1. Si2N2O (disilicon dinitride oxide), primary N recoil, sinoite structure, axes c < b < a, bonded to 3 Si, 200-atom cell at 0 K, kicked along [0.71 -0.33 1], 32° from pointing at a bonded neighbour, on a line that passes 0.9 Å from the Si atom 1.4 Å ahead: r2SCAN molecular dynamics (remark: not checked against measurements) stored defect energy after relaxation (29.7 eV PKA) 9.92 eV